## NiSi (nickel monosilicide) (Pnma, No. 62), MnP-type, b < a < c, uniaxial strain perpendicular to (010), transverse lattice vectors fixed
r²SCAN results
separation of the neighboring silicon atoms pulled apart most under tensile loading to 0% strain: 2.646 Å
separation of the neighboring silicon atoms pulled apart most under tensile loading to 1.2% strain: 2.666 Å
separation of the neighboring silicon atoms pulled apart most under tensile loading to 3% strain: 2.696 Å
separation of the neighboring silicon atoms pulled apart most under tensile loading to 6% strain: 2.750 Å
separation of the neighboring silicon atoms pulled apart most under tensile loading to 9% strain: 2.808 Å
separation of the neighboring silicon atoms pulled apart most under tensile loading to 12% strain: 2.864 Å

## Si (silicon) (Fd$\bar{3}$m, No. 227), ordered alloy with Te substituting for 1 of 16 Si atoms, electrically neutral R3m cell of Si$_{15}$Te, shear loading along [11$\bar{2}$] on (111), fully relaxed apart from the imposed shear
r²SCAN results
remark: the structure may change to another form before the highest stress; the cell distorts with no load, and only one orientation of that was followed; a metastable form, as the cell has a lower one with no load
length of the most stretched Si–Si bond at 31.5% shear strain: 2.448 Å
length of the most stretched Si–Si bond at 35% shear strain: 2.457 Å
length of the most stretched Si–Si bond at 38.5% shear strain: 2.467 Å
length of the most stretched Si–Si bond at 42% shear strain: 2.477 Å
length of the most stretched Si–Si bond at 45.5% shear strain: 2.489 Å